{"formula": "Br8Cu3Rb2", "sg": "P-1", "xc": "r2SCAN+rVV10", "density of states effective mass for electrons [m0]": 6.9, "effective density of states for electrons at room temperature [per cm³]": 4.6e+20, "energy separation to the next conduction band of the same spin [eV]": 0.00, "hole effective mass mp* [m0]": 3.5, "mh* (DOS) [m0]": 4.0, "effective DOS Nv (T = 300 K) [per cm³]": 2e+20}
{"formula": "CsTeF6", "sg": "R-3m", "xc": "r2SCAN", "density of states effective mass for electrons [m0]": 5.6, "effective density of states for electrons at room temperature [per cm³]": 3.3e+20, "energy separation to the next conduction band of the same spin [eV]": 4.42, "hole effective mass mp* [m0]": 11, "mh* (DOS) [m0]": 15, "effective DOS Nv (T = 300 K) [per cm³]": 1.5e+21}
{"formula": "Cu2H2NaO10Se2", "sg": "C2/m", "xc": "r2SCAN", "density of states effective mass for electrons [m0]": 6.8, "effective density of states for electrons at room temperature [per cm³]": 4.4e+20, "energy separation to the next conduction band of the same spin [eV]": 1.05, "energy offset to the CBM of the other spin channel [eV]": 0.10, "hole effective mass mp* [m0]": 3.3, "mh* (DOS) [m0]": 2.1}
{"formula": "AgMo(SO4)2", "sg": "C2/m", "xc": "r2SCAN+U", "density of states effective mass for electrons [m0]": 4.8, "effective density of states for electrons at room temperature [per cm³]": 2.6e+20, "energy separation to the next conduction band of the same spin [eV]": 0.01, "hole effective mass mp* [m0]": 8.4, "mh* (DOS) [m0]": 8.0, "effective DOS Nv (T = 300 K) [per cm³]": 5.6e+20}
{"formula": "BrCl4FePb", "sg": "P-1", "xc": "r2SCAN+U+rVV10", "density of states effective mass for electrons [m0]": 17, "effective density of states for electrons at room temperature [per cm³]": 1.8e+21}
{"formula": "Na3GdF7", "sg": "P1", "xc": "r2SCAN", "density of states effective mass for electrons [m0]": 9.8, "effective density of states for electrons at room temperature [per cm³]": 7.7e+20, "hole effective mass mp* [m0]": 5.2, "mh* (DOS) [m0]": 8.8, "effective DOS Nv (T = 300 K) [per cm³]": 6.5e+20, "E(VB) − E(VB−1) in the spin channel of the valence-band maximum [eV]": 0.05}
{"formula": "lithium nitridoferrate(II)", "sg": "P-1", "xc": "r2SCAN", "density of states effective mass for electrons [m0]": 4.0, "effective density of states for electrons at room temperature [per cm³]": 2e+20, "energy separation to the next conduction band of the same spin [eV]": 0.02, "hole effective mass mp* [m0]": 6.7, "mh* (DOS) [m0]": 7.0, "effective DOS Nv (T = 300 K) [per cm³]": 4.7e+20}
{"formula": "CoO8V3", "sg": "P1", "xc": "r2SCAN+U", "density of states effective mass for electrons [m0]": 3.9, "effective density of states for electrons at room temperature [per cm³]": 2e+20, "energy separation to the next conduction band of the same spin [eV]": 0.09, "energy offset to the CBM of the other spin channel [eV]": 0.22, "hole effective mass mp* [m0]": 4.9, "mh* (DOS) [m0]": 5.9}
{"formula": "Co2Na3O6Pd", "sg": "C2", "xc": "r2SCAN+U", "density of states effective mass for electrons [m0]": 4.5, "effective density of states for electrons at room temperature [per cm³]": 2.4e+20, "energy separation to the next conduction band of the same spin [eV]": 0.03, "hole effective mass mp* [m0]": 24, "mh* (DOS) [m0]": 23, "effective DOS Nv (T = 300 K) [per cm³]": 2.7e+21}
{"formula": "Rb4CmF10", "sg": "P-1", "xc": "r2SCAN", "density of states effective mass for electrons [m0]": 12, "effective density of states for electrons at room temperature [per cm³]": 1e+21, "energy separation to the next conduction band of the same spin [eV]": 0.71, "energy offset to the CBM of the other spin channel [eV]": 2.47, "hole effective mass mp* [m0]": 39, "mh* (DOS) [m0]": 14}
{"formula": "AgCs2F6", "sg": "I4/mmm", "xc": "r2SCAN", "density of states effective mass for electrons [m0]": 4.9, "effective density of states for electrons at room temperature [per cm³]": 2.7e+20, "mh* (DOS) [m0]": 18, "effective DOS Nv (T = 300 K) [per cm³]": 1.8e+21, "E(VB) − E(VB−1) in the spin channel of the valence-band maximum [eV]": 0.91}
{"formula": "Cs5N2I4", "sg": "P2/m", "xc": "r2SCAN+rVV10", "density of states effective mass for electrons [m0]": 3.2, "effective density of states for electrons at room temperature [per cm³]": 1.4e+20, "energy separation to the next conduction band of the same spin [eV]": 0.23, "hole effective mass mp* [m0]": 29, "mh* (DOS) [m0]": 12, "effective DOS Nv (T = 300 K) [per cm³]": 1e+21}
{"formula": "Br4Cl3Cs8", "sg": "C2/m", "xc": "r2SCAN+rVV10", "density of states effective mass for electrons [m0]": 1.1, "effective density of states for electrons at room temperature [per cm³]": 2.8e+19, "energy separation to the next conduction band of the same spin [eV]": 0.47, "hole effective mass mp* [m0]": 2.5, "mh* (DOS) [m0]": 3.4, "effective DOS Nv (T = 300 K) [per cm³]": 1.5e+20}
{"formula": "BaBiF6", "sg": "P4_2/mcm", "xc": "r2SCAN", "density of states effective mass for electrons [m0]": 15, "effective density of states for electrons at room temperature [per cm³]": 1.5e+21, "energy separation to the next conduction band of the same spin [eV]": 0.00, "hole effective mass mp* [m0]": 28, "mh* (DOS) [m0]": 17, "effective DOS Nv (T = 300 K) [per cm³]": 1.8e+21}
{"formula": "Ag2CoF7Ni", "sg": "Imma", "xc": "r2SCAN+U", "density of states effective mass for electrons [m0]": 9.3, "effective density of states for electrons at room temperature [per cm³]": 7.1e+20, "energy separation to the next conduction band of the same spin [eV]": 0.00, "energy offset to the CBM of the other spin channel [eV]": 1.84, "hole effective mass mp* [m0]": 5.6, "mh* (DOS) [m0]": 5.3}
{"formula": "Mg2MnTcN4", "sg": "P2", "xc": "r2SCAN", "density of states effective mass for electrons [m0]": 2.8, "effective density of states for electrons at room temperature [per cm³]": 1.2e+20, "energy separation to the next conduction band of the same spin [eV]": 0.16, "energy offset to the CBM of the other spin channel [eV]": 0.00, "hole effective mass mp* [m0]": 0.80, "mh* (DOS) [m0]": 0.94}
{"formula": "MnOF2", "sg": "P-1", "xc": "r2SCAN+U+rVV10", "density of states effective mass for electrons [m0]": 30, "effective density of states for electrons at room temperature [per cm³]": 4.2e+21, "energy separation to the next conduction band of the same spin [eV]": 0.12, "hole effective mass mp* [m0]": 38, "in-plane hole effective mass [m0]": 26, "mh* (DOS) [m0]": 20}
{"formula": "Br7Cs2Fe2", "sg": "Cm", "xc": "r2SCAN+U+rVV10", "density of states effective mass for electrons [m0]": 17, "effective density of states for electrons at room temperature [per cm³]": 1.7e+21, "energy separation to the next conduction band of the same spin [eV]": 0.23, "mh* (DOS) [m0]": 18, "effective DOS Nv (T = 300 K) [per cm³]": 2e+21, "E(VB) − E(VB−1) in the spin channel of the valence-band maximum [eV]": 0.47}
{"formula": "K2NiI2Br2", "sg": "Fmmm", "xc": "r2SCAN+U+rVV10", "density of states effective mass for electrons [m0]": 17, "effective density of states for electrons at room temperature [per cm³]": 1.8e+21, "energy separation to the next conduction band of the same spin [eV]": 0.32, "hole effective mass mp* [m0]": 1.0, "mh* (DOS) [m0]": 3.4, "effective DOS Nv (T = 300 K) [per cm³]": 1.6e+20}
{"formula": "AsCuO5Ru", "sg": "P-1", "xc": "r2SCAN", "density of states effective mass for electrons [m0]": 2.2, "effective density of states for electrons at room temperature [per cm³]": 8.3e+19, "energy separation to the next conduction band of the same spin [eV]": 0.42, "hole effective mass mp* [m0]": 4.0, "mh* (DOS) [m0]": 8.9, "effective DOS Nv (T = 300 K) [per cm³]": 6.7e+20}
{"formula": "Rb4PuO5", "sg": "I4/m", "xc": "r2SCAN", "density of states effective mass for electrons [m0]": 17, "effective density of states for electrons at room temperature [per cm³]": 1.8e+21, "energy separation to the next conduction band of the same spin [eV]": 0.00, "energy offset to the CBM of the other spin channel [eV]": 0.35, "hole effective mass mp* [m0]": 47, "mh* (DOS) [m0]": 16}
{"formula": "Cs4RuO5", "sg": "C2", "xc": "r2SCAN", "density of states effective mass for electrons [m0]": 17, "effective density of states for electrons at room temperature [per cm³]": 1.7e+21, "energy separation to the next conduction band of the same spin [eV]": 0.02, "hole effective mass mp* [m0]": 17, "mh* (DOS) [m0]": 10, "effective DOS Nv (T = 300 K) [per cm³]": 8e+20}
{"formula": "CoEuF6", "sg": "P-1", "xc": "r2SCAN+U", "density of states effective mass for electrons [m0]": 18, "effective density of states for electrons at room temperature [per cm³]": 1.9e+21, "energy separation to the next conduction band of the same spin [eV]": 0.89, "hole effective mass mp* [m0]": 31, "mh* (DOS) [m0]": 17, "effective DOS Nv (T = 300 K) [per cm³]": 1.8e+21}
{"formula": "Ra2AmTaO6", "sg": "R-3", "xc": "r2SCAN", "density of states effective mass for electrons [m0]": 2.2, "effective density of states for electrons at room temperature [per cm³]": 8.3e+19, "energy separation to the next conduction band of the same spin [eV]": 1.70, "energy offset to the CBM of the other spin channel [eV]": 1.47, "hole effective mass mp* [m0]": 3.1, "mh* (DOS) [m0]": 4.7}